{"compound": "Y₄PI₅", "space_group": "C2/m, #12", "method": "r2SCAN+rVV10", "DOS(EF) (with SOC) [per eV per atom]": 0.28}
{"compound": "YPd4AuAl2", "space_group": "I4/mmm", "method": "DFT (r2SCAN)", "DOS(EF) (with SOC) [per eV per atom]": 0.22}
{"compound": "WRuP", "space_group": "Pnma, #62", "method": "DFT (r2SCAN)", "DOS(EF) (with SOC) [per eV per atom]": 0.71, "spin-orbit-corrected cohesive energy E_coh [eV/atom]": 6.04}
{"compound": "CaPtGe₂", "space_group": "Cmcm, #63", "method": "DFT (r2SCAN)", "DOS(EF) (with SOC) [per eV per atom]": 0.30}